Q: What does DFT (PBEsol) give for N3W2Zr2 (space group C2/m)?
A: The computed band-gap energy is 0.00 eV.

Task: estimate the HISS result for vanadium digermanide (space group P6_222).
Answer: computed band-gap energy 0.00 eV

Task: estimate the HSE06 hybrid DFT result for Na2Nb2Se3Te (space group P3m1).
Answer: computed band-gap energy 0.93 eV

Task: estimate the DFT-LDA result for Au3V (space group Pm-3m) (at the lattice parameters of VPt3).
Answer: computed band-gap energy 0.00 eV

Q: What does DFT (PBEsol) give for SbGaF6 (space group R-3)?
A: The computed band-gap energy is 3.57 eV.

Task: estimate the DFT-LDA result for CdSe2Sn (space group P3m1).
Answer: computed band-gap energy 0.32 eV

Q: What does HSE06 hybrid DFT give for Ge5SSe3Te (space group R3m) (29% unlike-species pairs, R3m ordering)?
A: The computed band-gap energy is 0.53 eV.

Task: estimate the AM05 result for BaSrMg2In6 (space group C222) (-1.5% biaxial strain in the (001) plane).
Answer: computed band-gap energy 0.00 eV